* rhombohedral LAO (R-3c), complex of N on the O site and N on the O site, lowest-energy structure taken separately for each charge: DD-r2SCAN (remark: rough, as the host's stress is far from linear; depends on the cell's size; not checked against measurements) ∂(ε(+4/+3) − E_VBM)/∂P -32 meV/GPa, pressure coefficient of the (+4/+3) transition level relative to the conduction band, as depth below the CBM 24 meV/GPa